Simulation summary

hexagonal SrNiO3 (P63/mmc), neutral Ni-site vacancy, Ni-rich / r²SCAN+U (remark: Another defect let the crystal relax to a form that is 13 meV per atom lower, so the crystal is unstable at 0 K, and these numbers are for the undistorted form) / defect formation energy 4.18 eV
beta-Ga2O3, Ga-site Be next to O-site N / PBE0 / association energy ((Be_Ga-N_O) (q = -1) from Be_Ga (q = -1) + N_O (q = 0), > 0 is attractive) -0.10 eV / association energy ((Be_Ga-N_O) (q = -2) from Be_Ga (q = -1) + N_O (q = -1), > 0 is attractive) -0.95 eV